DFT results

AlRh (space group Pm-3m, No. 221), nickel impurity atoms dissolved, chemical-potential range limited by precipitation of the pure elements or by vacancies forming spontaneously, without other compounds as competing phases; RPBE on r²SCAN geometries (remark: the same calculation in r2SCAN missed its lab check); equilibrium activation energy Q for diffusion via Al vacancies in the Rh-rich limit, measured from its lowest-energy site: 2.73 eV; activation energy for Al-vacancy-mediated diffusion at equilibrium under Al-rich conditions, referenced to the most stable site: 6.26 eV
Al2Pt (space group Fm-3m, No. 225), yttrium impurity atoms dissolved, chemical-potential range limited by precipitation of the pure elements or by vacancies forming spontaneously, without other compounds as competing phases; PBEsol on r²SCAN geometries (remark: the same calculation in r2SCAN missed its lab check; may not be converged with the cell's size; this route is in doubt); equilibrium activation energy Q for diffusion via Al vacancies in the Pt-rich limit, measured from its lowest-energy site: 1.58 eV; activation energy for Al-vacancy-mediated diffusion at equilibrium under Al-rich conditions, referenced to the most stable site: 2.88 eV
AlOs (space group Pm-3m, No. 221), potassium impurity atoms dissolved, chemical-potential range limited by precipitation of the pure elements or by vacancies forming spontaneously, without other compounds as competing phases; RPBE on r²SCAN geometries (remark: the same calculation in r2SCAN missed its lab check); equilibrium activation energy Q for diffusion via Al vacancies in the Os-rich limit, measured from its lowest-energy site: 6.31 eV; activation energy for Al-vacancy-mediated diffusion at equilibrium under Al-rich conditions, referenced to the most stable site: 8.48 eV